First-principles data

DFT (r2SCAN) run on Σ21 (541)[-111] symmetric tilt grain boundary in fcc Al (remark: this method missed its lab check) finished: grain boundary formation energy = 0.603 J m-2, excess volume divided by interface area, δV = 0.40 Å
RPBE run on asymmetric 26.5° grain boundary (7 -12 4)/(-13 -6 2) (Σ19) in CsCl-type NiAl (remark: not checked against measurements) finished: grain boundary formation energy = 0.86 J m-2
RPBE run on hcp Re (11-26)[1-100] symmetric tilt grain boundary (remark: the same calculation in r2SCAN missed its lab check) finished: σ_GB (grain boundary energy) = 1.519 J m-2
DFT (r2SCAN) run on the Σ29 (423)[11-2] symmetric tilt grain boundary in fcc Au (remark: this method missed its lab check) finished: grain boundary formation energy = 0.362 J m-2, excess volume divided by interface area, δV = 0.36 Å
DFT-PBEsol run on Σ97 (978)[11-2] symmetric tilt grain boundary in bcc Ta (remark: the same calculation in r2SCAN missed its lab check; may depend on the cell's size) finished: σ_GB (grain boundary energy) = 1.484 J m-2
DFT (r2SCAN) run on (0001) twin boundary in WC-type WC (remark: not checked against measurements) finished: grain boundary formation energy = 0.751 J m-2, excess volume divided by interface area, δV = -0.10 Å
DFT (r2SCAN) run on asymmetric 21.8° grain boundary (1 -5 3)/(1 -17 5) (Σ21) in L12 Al3Sc (remark: not checked against measurements) finished: grain boundary formation energy = 1.12 J m-2
DFT-PBEsol run on Σ = 17 [001](410) symmetrical tilt boundary in diamond cubic carbon (remark: not checked against measurements) finished: σ_GB (grain boundary energy) = 3.896 J m-2
RPBE run on Σ77 (645)[11-2] symmetric tilt grain boundary in bcc Mo (remark: the same calculation in r2SCAN missed its lab check) finished: σ_GB (grain boundary energy) = 1.854 J m-2
RPBE run on Σ85 (760)[001] symmetric tilt grain boundary in fcc Rh (remark: the same calculation in r2SCAN missed its lab check; a lower structure may exist; may depend on the cell's size) finished: σ_GB (grain boundary energy) = 0.962 J m-2
DFT (r2SCAN) run on β-Ga2O3 (311)-TB (remark: not checked against measurements; a lower structure may exist) finished: σ_GB (grain boundary energy) = 1.399 J m-2, V_exc/A = 0.14 Å
DFT-PBEsol run on asymmetric 27.8° grain boundary (2 -8 7)/(-10 4 1) (Σ13) in fcc Cu (remark: not checked against measurements; sensitive to the k-points) finished: grain boundary formation energy = 0.85 J m-2
DFT-PBEsol run on Σ3 (55-1)/(117)[1-10] asymmetric tilt grain boundary in fluorite NiSi2 (remark: not checked against measurements) finished: σ_GB (grain boundary energy) = 0.785 J m-2
DFT-PBEsol run on the Σ9 (11 11 -1)/(-1-11)[1-10] asymmetric tilt grain boundary in fcc Ir (remark: the same calculation in r2SCAN missed its lab check) finished: σ_GB (grain boundary energy) = 1.633 J m-2
DFT-PBEsol run on diamond-cubic Si Σ3 (77-5)/(-1 -1 11)[1-10] ATGB (remark: not checked against measurements; a lower structure may exist; may depend on the cell's size) finished: σ_GB (grain boundary energy) = 0.751 J m-2
DFT (r2SCAN) run on Σ3 (55-1)/(117)[1-10] asymmetric tilt grain boundary in rock-salt HfN (remark: not checked against measurements) finished: grain boundary formation energy = 1.079 J m-2, excess volume divided by interface area, δV = 0.66 Å
DFT (r2SCAN) run on C11b MoSi2 (312) twin boundary (remark: not checked against measurements) finished: grain boundary formation energy = 2.156 J m-2, excess volume divided by interface area, δV = 0.33 Å
RPBE run on the Σ7 (321)[-111] symmetric tilt grain boundary in CsCl-type RuAl (remark: not checked against measurements) finished: σ_GB (grain boundary energy) = 1.351 J m-2
RPBE run on (10-12) twin boundary of TaN in its WC-type structure (remark: not checked against measurements) finished: σ_GB (grain boundary energy) = 0.996 J m-2
DFT (r2SCAN) run on Σ3 (111)[1-10] symmetric tilt grain boundary in fluorite CoSi2 (remark: not checked against measurements; may include another fault beside the boundary; a lower structure may exist) finished: σ_GB (grain boundary energy) = 0.920 J m-2, V_exc/A = -0.10 Å
DFT (r2SCAN) run on Σ17 (334)[1-10] symmetric tilt grain boundary in CsCl-type RhAl (remark: not checked against measurements; a lower structure may exist) finished: grain boundary formation energy = 1.72 J m-2, excess volume divided by interface area, δV = 0.36 Å
DFT (r2SCAN) run on Σ13 (0001) twist grain boundary in hcp Ru (remark: this method missed its lab check) finished: grain boundary formation energy = 1.15 J m-2, excess volume divided by interface area, δV = 0.13 Å
DFT-PBEsol run on twin boundary on (21-34) in hcp Ti (remark: the same calculation in r2SCAN missed its lab check; the boundary is a wide layer) finished: σ_GB (grain boundary energy) = 0.719 J m-2
DFT (r2SCAN) run on (501) symmetric tilt boundary with tilt axis [010] in C11b WSi2 (remark: not checked against measurements) finished: grain boundary formation energy = 1.572 J m-2, excess volume divided by interface area, δV = 0.24 Å